crystal	space group	system	functional	total carbon spin population [electrons]	total silicon spin population [electrons]
3C-SiC	F-43m	interstitial C, 3C polytype, charge 0, spin 1, about D2d symmetry	DD-PBE0 on HSE06 geometries	1.65	0.35